First-principles data

Calculations on Zr2SeS (Aem2) with DFT (r2SCAN) yield a N(E) within ~0.4 eV of EF of 0.565 states/eV per atom.